formula & system & method & remark & result \\
\hline
bond scission of adsorbed Zn(C$_2$H$_5$)F that gives Zn(C$_2$H$_5$)* and F* on rhodium (111) & - & harmonic transition-state theory on r2SCAN+rVV10//rev-vdW-DF2 & the same calculation in rev-vdW-DF2 missed its lab check on barriers; the slab's lower magnetic state isn't used & log10 k$_f$(200 °C) in s⁻¹ 10.0; log10 k$_f$(300 °C) in s⁻¹ 10.6; log10 k$_f$(400 °C) in s⁻¹ 10.9; log10(k$_{rev}$/s⁻¹) at 300 °C, per site at unit coverages 12.0; log10 of the fraction of gas-phase collisions with the surface that lead to reaction at 300 °C 0.0 \\
the reaction CH2CHCHCH2* + O* → CH2CHCCH2* + OH* on Mo(110) & - & harmonic transition-state theory on r2SCAN+rVV10//rev-vdW-DF2 & the same calculation in rev-vdW-DF2 missed its lab check on barriers & log10 of the forward rate constant in site⁻¹ s⁻¹ at 200 °C and unit coverages -1.5; log10 of the forward rate constant in site⁻¹ s⁻¹ at 300 °C and unit coverages 1.0; log10 of the forward rate constant in site⁻¹ s⁻¹ at 400 °C and unit coverages 2.9; log10(k$_{rev}$/s⁻¹) at 300 °C, per site at unit coverages 5.8 \\
bond scission of adsorbed CCHCH$_2$CHCCH$_2$CH$_2$CHO that gives CCHCH$_2$CCCH$_2$CH$_2$CHO* and H* on ruthenium (0001) & - & harmonic transition-state theory on optB88-vdW//rev-vdW-DF2 & the same calculation in rev-vdW-DF2 missed its lab check on barriers & log10 k$_f$(200 °C) in s⁻¹ 12.3; log10 k$_f$(300 °C) in s⁻¹ 12.5; log10 k$_f$(400 °C) in s⁻¹ 12.7; log10(k$_{rev}$/s⁻¹) at 300 °C, per site at unit coverages 5.5 \\
the reaction CH3N(CH2)CH3* → CH3N(CH)CH3* + H* on Co(0001) & - & harmonic transition-state theory on optB88-vdW//rev-vdW-DF2 & the same calculation in rev-vdW-DF2 missed its lab check on barriers & log10 k$_f$(200 °C) in s⁻¹ 7.9; log10 k$_f$(300 °C) in s⁻¹ 8.8; log10 k$_f$(400 °C) in s⁻¹ 9.5; log10(k$_{rev}$/s⁻¹) at 300 °C, per site at unit coverages 7.9 \\
surface reaction Ti(CH$_3$)F$_3$_ads + H_ads → TiF$_3$_ads + CH$_4$_ads on Al-terminated Al$_3$Ti(110) & - & harmonic transition-state theory on r2SCAN+rVV10//rev-vdW-DF2 & the same calculation in rev-vdW-DF2 missed its lab check on barriers & log10 of the forward rate constant in site⁻¹ s⁻¹ at 200 °C and unit coverages 3.6; log10 of the forward rate constant in site⁻¹ s⁻¹ at 300 °C and unit coverages 5.4; log10 of the forward rate constant in site⁻¹ s⁻¹ at 400 °C and unit coverages 6.6 \\
splitting of chemisorbed CH$_3$NCH$_2$ into adsorbed CH$_3$NCH and a hydrogen adatom on Si-terminated C54-type TiSi$_2$(111) & - & harmonic transition-state theory on optB88-vdW//rev-vdW-DF2 & the same calculation in rev-vdW-DF2 missed its lab check on barriers & log10 k$_f$(200 °C) in s⁻¹ 4.6; log10 k$_f$(300 °C) in s⁻¹ 6.0; log10 k$_f$(400 °C) in s⁻¹ 7.1; log10(k$_{rev}$/s⁻¹) at 300 °C, per site at unit coverages 6.6; log10 of the fraction of gas-phase collisions with the surface that lead to reaction at 300 °C 0.0 \\
cleavage of hydrogen from surface-bound CH$_2$, with CH and H both staying adsorbed, on RuAl(100) terminated by aluminum & - & harmonic transition-state theory on rev-vdW-DF2 & this method missed its lab check on barriers & log10 k$_f$(200 °C) in s⁻¹ -1.0; log10 k$_f$(300 °C) in s⁻¹ 1.5; log10 k$_f$(400 °C) in s⁻¹ 3.2; log10(k$_{rev}$/s⁻¹) at 300 °C, per site at unit coverages 4.8 \\
surface reaction NbCl(ads) → Nb(ads) + Cl(ads) on Si-terminated NbSi$_2$(10$\bar{1}$2) & - & harmonic transition-state theory on rev-vdW-DF2 & this method missed its lab check on barriers & log10 k$_f$(200 °C) in s⁻¹ -0.6; log10 k$_f$(300 °C) in s⁻¹ 1.6; log10 k$_f$(400 °C) in s⁻¹ 3.2 \\
SiH$_2$Br(a) → SiHBr(a) + H(a) on the Si-terminated (112) face of the tetragonal polymorph of MoSi$_2$ & - & harmonic transition-state theory on RPBE//rev-vdW-DF2 & - & log10 k$_f$(200 °C) in s⁻¹ 4.4; log10 k$_f$(300 °C) in s⁻¹ 5.8; log10 k$_f$(400 °C) in s⁻¹ 6.8; log10(k$_{rev}$/s⁻¹) at 300 °C, per site at unit coverages 4.1 \\
reaction Al(hfac)Cl2* → AlCl2* + hfac* on Al-terminated θ-CuAl2(001) & hfac: hexafluoroacetylacetonate & harmonic transition-state theory on r2SCAN+rVV10//rev-vdW-DF2 & the same calculation in rev-vdW-DF2 missed its lab check on barriers; DFT didn't follow the whole path & log10 k$_f$(200 °C) in s⁻¹ 3.6; log10 k$_f$(300 °C) in s⁻¹ 5.4; log10 k$_f$(400 °C) in s⁻¹ 6.6; log10 of the fraction of gas-phase collisions with the surface that lead to reaction at 300 °C 0.0 \\
CCHCC(ads) → CHC(ads) + C2(ads) on mixed-terminated (Al/Co) CoAl(110) & - & harmonic transition-state theory on optB88-vdW//rev-vdW-DF2 & the same calculation in rev-vdW-DF2 missed its lab check on barriers & log10 k$_f$(200 °C) in s⁻¹ -0.2; log10 k$_f$(300 °C) in s⁻¹ 2.0; log10 k$_f$(400 °C) in s⁻¹ 3.6 \\
bond scission of adsorbed CH$_2$ that gives CH* and H* on copper (111) & - & harmonic transition-state theory on r2SCAN+rVV10//rev-vdW-DF2 & the same calculation in rev-vdW-DF2 missed its lab check on barriers & log10 k$_f$(200 °C) in s⁻¹ 3.6; log10 k$_f$(300 °C) in s⁻¹ 5.2; log10 k$_f$(400 °C) in s⁻¹ 6.3; log10(k$_{rev}$/s⁻¹) at 300 °C, per site at unit coverages 8.3 \\
reaction Ti(CH3CH(CH3)O)4* → Ti(CH3CH(CH3)O)3* + CH3CH(CH3)O* on Al-terminated γ-TiAl(110) & - & harmonic transition-state theory on rev-vdW-DF2 & this method missed its lab check on barriers & log10 k$_f$(200 °C) in s⁻¹ 5.1; log10 k$_f$(300 °C) in s⁻¹ 6.6; log10 k$_f$(400 °C) in s⁻¹ 7.7; log10(k$_{rev}$/s⁻¹) at 300 °C, per site at unit coverages 5.4; log10 of the fraction of gas-phase collisions with the surface that lead to reaction at 300 °C 0.0 \\
splitting of surface-bound NH$_3$ into surface-bound NH$_2$ and one hydrogen adatom on iridium (111) precovered with methylcyclopentadienyl at an areal density of 1.9 nm⁻² & 1.61 nm² surface supercell & harmonic transition-state theory on r2SCAN+rVV10//rev-vdW-DF2 & the same calculation in rev-vdW-DF2 missed its lab check on clean surfaces' barriers & log10 k$_f$(200 °C) in s⁻¹ 3.2; log10 k$_f$(300 °C) in s⁻¹ 4.9; log10 k$_f$(400 °C) in s⁻¹ 6.0; log10(k$_{rev}$/s⁻¹) at 300 °C, per site at unit coverages 5.7 \\
the reaction BH3* → BH2* + H* on W(110) & - & harmonic transition-state theory on RPBE//rev-vdW-DF2 & - & log10 k$_f$(200 °C) in s⁻¹ 10.7; log10 k$_f$(300 °C) in s⁻¹ 11.3; log10 k$_f$(400 °C) in s⁻¹ 11.7; log10(k$_{rev}$/s⁻¹) at 300 °C, per site at unit coverages 7.8; log10 of the fraction of gas-phase collisions with the surface that lead to reaction at 300 °C 0.0 \\
reaction Zr(CH3NCH2)(N(CH3)2)2(Cp)* → Zr(N(CH3)2)2(Cp)* + CH3NCH2* on Si-terminated ZrSi2(021) (axes c < a < b) & - & harmonic transition-state theory on RPBE//rev-vdW-DF2 & - & log10 k$_f$(200 °C) in s⁻¹ 1.9; log10 k$_f$(300 °C) in s⁻¹ 3.9; log10 k$_f$(400 °C) in s⁻¹ 5.3; log10(k$_{rev}$/s⁻¹) at 300 °C, per site at unit coverages -0.2 \\
step in which adsorbed Al(CH$_3$)$_2$Cl$_2$ and adsorbed Ir(CO)$_3$ react to give adsorbed Ir(CH$_3$)(CO)$_3$ and adsorbed Al(CH$_3$)Cl$_2$ on Al/Ir-terminated IrAl(110) & - & harmonic transition-state theory on r2SCAN+rVV10//rev-vdW-DF2 & the same calculation in rev-vdW-DF2 missed its lab check on barriers; further bonds break past the saddle & log10 of the forward rate constant in site⁻¹ s⁻¹ at 200 °C and unit coverages -0.9; log10 of the forward rate constant in site⁻¹ s⁻¹ at 300 °C and unit coverages 1.7; log10 of the forward rate constant in site⁻¹ s⁻¹ at 400 °C and unit coverages 3.5; log10(k$_{rev}$/s⁻¹) at 300 °C, per site at unit coverages -4.1 \\
scission of chemisorbed SiClOH into adsorbed OH and adsorbed SiCl on CsCl-type RuSi(110) with Ru/Si termination & - & harmonic transition-state theory on optB88-vdW//rev-vdW-DF2 & the same calculation in rev-vdW-DF2 missed its lab check on barriers & log10 k$_f$(200 °C) in s⁻¹ 0.4; log10 k$_f$(300 °C) in s⁻¹ 2.5; log10 k$_f$(400 °C) in s⁻¹ 3.9; log10(k$_{rev}$/s⁻¹) at 300 °C, per site at unit coverages 8.4 \\
reaction Rh(acac)3* + H* → Rh(acac)2* + Hacac* on Al/Rh-terminated RhAl(110) & Hacac: acetylacetone (enol), acac: acetylacetonate & harmonic transition-state theory on rev-vdW-DF2 & this method missed its lab check on barriers; a lower path, on which other bonds change too, may exist; only an estimate, as no saddle converged & log10 of the forward rate constant in site⁻¹ s⁻¹ at 200 °C and unit coverages 4.5; log10 of the forward rate constant in site⁻¹ s⁻¹ at 300 °C and unit coverages 6.1; log10 of the forward rate constant in site⁻¹ s⁻¹ at 400 °C and unit coverages 7.3; log10(k$_{rev}$/s⁻¹) at 300 °C, per site at unit coverages -7.0 \\
cleavage of hydrogen from surface-bound CH$_3$, with CH$_2$ and H both staying adsorbed, on Mo$_3$Si(110) terminated by silicon & - & harmonic transition-state theory on RPBE//rev-vdW-DF2 & - & log10 k$_f$(200 °C) in s⁻¹ 1.6; log10 k$_f$(300 °C) in s⁻¹ 3.4; log10 k$_f$(400 °C) in s⁻¹ 4.6; log10(k$_{rev}$/s⁻¹) at 300 °C, per site at unit coverages 11.6 \\
Ti(NH$_2$)I$_3$* → Ti(NH$_2$)I$_2$* + I* on N/Ti-terminated TiN(100) & - & harmonic transition-state theory on RPBE//rev-vdW-DF2 & no saddle was found on the path & log10 k$_f$(200 °C) in s⁻¹ 8.2; log10 k$_f$(300 °C) in s⁻¹ 9.2; log10 k$_f$(400 °C) in s⁻¹ 10.0; log10(k$_{rev}$/s⁻¹) at 300 °C, per site at unit coverages 11.6 \\
dissociation of Ta(NH$_2$)Cl$_2$* into Ta(NH$_2$)Cl* and Cl* on N-terminated ε-TaN(10$\bar{1}$1) & - & harmonic transition-state theory on r2SCAN+rVV10//rev-vdW-DF2 & the same calculation in rev-vdW-DF2 missed its lab check on barriers & log10 k$_f$(200 °C) in s⁻¹ 11.4; log10 k$_f$(300 °C) in s⁻¹ 11.6; log10 k$_f$(400 °C) in s⁻¹ 11.8; log10(k$_{rev}$/s⁻¹) at 300 °C, per site at unit coverages 6.3 \\